Calculated properties

Rh(hfac)(CO)2 adsorbed on Rh(211) precovered with 5.6 Al per nm², 1.78 nm² cell, hfac: hexafluoroacetylacetonate by r2SCAN+rVV10//rev-vdW-DF2 (remark: the same calculation in rev-vdW-DF2 missed its lab check on clean surfaces; it may split as it lands; the slab's lower magnetic state isn't used; it binds differently on the clean surface) -> change in adsorption energy from the clean surface (positive if weaker) -1.49 eV
bare rutile SnO2(110), ordered monolayer of the amine C4H11N (R-NH2 → RNH2*, R = butyl), 2.33 molecules per nm², 1 per cell by rev-vdW-DF2 (remark: sensitive to the slab's thickness) -> number of gauche bonds in the tails 0 per cell, mean number of bonds to the surface 1 per molecule, bond length from the molecule's N to the surface's Sn 2.26 Å